hydroxylated monoclinic ZrO2(-111), with 4.5 bridging OH per nm², O atom (bonded to C, and to Zr of the surface) of intact adsorbed RuCpEt(CO)2, coverage 0.75 per nm² by PBEsol ΔSCF on r2SCAN+rVV10 geometries (remark: not checked against measurements) → core-level O 1s binding-energy shift (relative to O bonded to C in gaseous RuCpEt(CO)2) -0.30 eV
HfO2 in Pca21, Sr on Hf's site next to a vacancy of O, charge +1, spin 1/2, on the O site with 3 Hf at a mean 2.10 Å, about C1 symmetry, nucleus: O with 3 Hf at 2.10 to 2.19 Å and 1 O at 2.19 Å, 2.19 Å from the atom with the most spin by HSE06 (remark: this charge is never the stable one; the electron may be partly the host's own) → ¹⁷O principal hyperfine coupling constant (smallest in magnitude) 10.2 MHz, intermediate-magnitude principal value of the ¹⁷O hyperfine tensor 10.7 MHz, oxygen-17 hyperfine interaction tensor eigenvalue farthest from zero -207 MHz, core correction A1c to the ¹⁷O Fermi-contact hyperfine coupling 62.2 MHz
Co_W substitutional defect at the coincidence-site interface of tetragonal-phase WSi2(110) and Ti-terminated TiN(111), one solute atom per 0.71 nm², matched at 4:9 surface cells, rotated by 0.2°, TiN strained by 1.2% and 0.4% by r2SCAN (remark: not checked against measurements; an idealized interface, with no sites tried inside the TiN; the conductor would break within itself first) → solute energy on the TiN fracture surface minus that on a substitutional site in bulk WSi2 0.17 eV
gas-phase oxidative addition of N2H4 to Ir(Me-amd)(CO)2, giving Ir(Me-amd)(NH2)2(CO)2, Me-amd: N,N'-dimethylacetamidinate by ωB97M-V//ωB97X-D3(BJ) (remark: spin-contaminated) → Eckart tunneling coefficient of the highest-lying transition state at 100 °C 1.6, Eckart tunneling coefficient of the highest-lying transition state at 200 °C 1.3, Eckart tunneling coefficient of the highest-lying transition state at 300 °C 1.2, Eckart tunneling coefficient of the highest-lying transition state at 400 °C 1.1